Computed values

Q: What does DFT (r2SCAN) give for Au6In2Ga in P-3m1?
A: The real dielectric function ε1(633 nm) is -11 and the imaginary part of the relative permittivity at 633 nm is 12.

Q: What does DFT (r2SCAN) give for CaPd2Al in R-3m, #166?
A: The mean Bader charge on calcium atoms is 1.41 e, the mean Bader charge on palladium atoms is -1.47 e and the mean Bader charge on aluminum atoms is 1.52 e.

Q: What does DFT (r2SCAN) give for Ca2Pt4Ga3Sn in P-4m2, #115?
A: The Ca 3d projected DOS at the Fermi level (states/eV per Ca atom) is 0.39, the Pt 5d projected DOS at the Fermi level (states/eV per Pt atom) is 0.26, the Ga 4s projected DOS at the Fermi level (states/eV per Ga atom) is 0.059, the Ga 4p projected DOS at the Fermi level (states/eV per Ga atom) is 0.46, the Sn 5s projected DOS at the Fermi level (states/eV per Sn atom) is 0.046 and the Sn 5p projected DOS at the Fermi level (states/eV per Sn atom) is 0.56.

Task: estimate the DFT (r2SCAN) result for LaRuZn11 in C2/m.
Answer: plasma energy ħω_p 3.94 eV, r.m.s. Fermi speed 5.18 ×10⁵ m/s, product of resistivity and mean free path 17.8 ×10⁻¹⁶ Ω m², ħω_p,min 3.15 eV, highest plasma frequency ωp in any direction 4.53 eV and ρλ along the most favorable axis 14.6 ×10⁻¹⁶ Ω m²

Q: What does DFT (r2SCAN) give for Sr3Ir4Zn4 in I-43m, #217?
A: The shear modulus μ is 45.8 GPa, the Young's modulus E is 118 GPa, the Poisson's coefficient ν is 0.29, the ρ is 9.18 g/cm^3, the bulk modulus (K) is 93.1 GPa and the universal elastic anisotropy index is 0.05.

Task: estimate the r²SCAN+rVV10 result for Tl2BiAsTe4 in P2/m, #10.
Answer: me* 0.14 mₑ

Q: What does DFT (r2SCAN) give for SrCd2Ge2 in I4/mmm, #139?
A: The B0 is 54 GPa.

Task: estimate the DFT (r2SCAN) result for Li2IrF6 in P42/mnm, #136.
Answer: energy above the convex hull 0.0 meV atom⁻¹, atomisation energy per atom 4.13 eV per atom, ρ 5.45 g/cm^3, formation energy with SOC -2.425 eV per atom and cohesive energy with SOC 4.07 eV per atom

Q: What does r²SCAN+rVV10 give for HgCdSeS in R3m?
A: The bandgap pressure coefficient αP is 28.1 meV/GPa, the calculated slope of Eg versus the natural logarithm of volume is -1.62 eV, the calculated volume deformation potential of the minimum direct band gap is -1.62 eV and the bulk modulus (K) is 57.7 GPa.

Task: estimate the r²SCAN+rVV10 result for the 121Sb Mössbauer spectrum of KCdSb in Pnma.
Answer: isomer shift at Sb nuclei (InSb standard) 0.65 mm/s, electric quadrupole interaction parameter eQV_zz for antimony 4.59 mm/s, principal component of the electric field gradient at the antimony site -10.5 ×10²¹ V/m² and EFG asymmetry parameter η at the Sb site 0.36

Task: estimate the DFT (r2SCAN) result for Y2RhGa6 in P-3m1, #164.
Answer: unscreened Drude plasma energy 4.17 eV, smallest principal value of unscreened ħω_p 4.03 eV, energy of the lowest plasmon mode 14.58 eV, −ε′/ε″ (633 nm) 0.14, solar absorptance at zero transmittance 39 % and luminous transmittance of a 10 nm thick film 21 %

Task: estimate the r²SCAN+rVV10 result for Cs6AuI2Br3 in C2/m, #12.
Answer: NN Cs–Br separation 3.59 Å, NN Cs–Au separation 3.66 Å and NN Cs–I separation 3.77 Å

Q: What does DFT (r2SCAN) give for AuTeO4 in C2/m, #12?
A: The principal component of the electric field gradient at the tellurium site is -20.5 ×10²¹ V/m² and the EFG asymmetry parameter η at the Te site is 0.43.

Task: estimate the DFT (r2SCAN) result for Hf2PdAu6 in C2/m, #12.
Answer: ε2^inter(3 eV) 14 and ε2^inter(5 eV) 8.7

Task: estimate the hybrid DFT (HSE06) result for Fr2Cd2Te2S in C2/m, #12.
Answer: calculated E_gap 2.31 eV

Q: What does r²SCAN+U+rVV10 give for RbVBr3 in P63/mmc, #194?
A: The mean Bader charge on rubidium atoms is 0.88 e, the mean Bader charge on vanadium atoms is 1.32 e and the mean Bader charge on bromine atoms is -0.73 e.